Calculated properties

Bi3ScSr in Pbcm, #57 / r²SCAN+rVV10 / worst-axis ρ0λ 710 ×10⁻¹⁶ Ω m²